* B in place of one Si atom 4.4 Å below the Si-terminated tetragonal MoSi2(112) surface: BEEF-vdW on rescaled rev-vdW-DF2 geometries (remark: the same calculation in rev-vdW-DF2 missed its lab check on pure metals) E_form(B_Si) with respect to BH₃(g) − 3/2 H₂(g) and solid Si 0.93 eV
* Pt_Mo in the outermost atomic layer of Mo(100): rev-vdW-DF2 (remark: this method missed its lab check on pure metals) Pt_Mo defect formation energy with chemical potentials from solid Pt and solid Mo -1.62 eV, E_seg (vs. equivalent site 4.6 Å deep, negative when this site is preferred) -1.77 eV
* Si-terminated C49-TiSi₂(021) with one Ti atom 4.5 Å below the surface replaced by N, axes a < c < b, N relaxes off the site: r²SCAN+rVV10 on rescaled rev-vdW-DF2 geometries (remark: the same calculation in rev-vdW-DF2 missed its lab check on pure metals; the real surface would probably be partly covered by its own adatoms) E_form(N_Ti) with respect to NH₃(g) − 3/2 H₂(g) and solid Ti 4.00 eV
* Si-doped stepped Rh(211) (one dopant atom on the Rh site 2.2 Å below the surface): rev-vdW-DF2 (remark: this method missed its lab check on pure metals) Si_Rh defect formation energy with chemical potentials from solid Si and solid Rh -1.58 eV, E_seg (vs. equivalent site 4.5 Å deep, negative when this site is preferred) -0.47 eV
* substitutional Al at the Si site 5.0 Å below the Ni/Si-terminated NiSi(010) surface, indices refer to a cell with b < a < c: r²SCAN+rVV10 on rescaled rev-vdW-DF2 geometries (remark: the same calculation in rev-vdW-DF2 missed its lab check on pure metals) Al_Si defect formation energy with chemical potentials from solid Al and solid Si 0.00 eV
* Br-doped stepped Ir(211) (one dopant atom on the Ir site 4.6 Å below the surface): BEEF-vdW on rescaled rev-vdW-DF2 geometries (remark: the same calculation in rev-vdW-DF2 missed its lab check on pure metals) Br_Ir defect formation energy with chemical potentials fixed by gas-phase HBr minus ½ H₂ for Br and the elemental solid for Ir 4.97 eV